DFT results

We ran SevenNet-0 (machine-learned potential) on NiZnTi2O6 (#146) (-3% axial strain in the [1-100] direction) and found that its strain-induced change in total energy is 5.300 meV per atom and its uniaxial stress (tension positive) is -5.403 GPa.